Task: estimate the EAM (force field) result for FeCoPtNi (space group #47).
Answer: B$_{0}$ 185 GPa